DFT results

DFT (r2SCAN) run on La4As3 (I-43d, #220) finished: magnetic moment = 0.0 Bohr magnetons per atom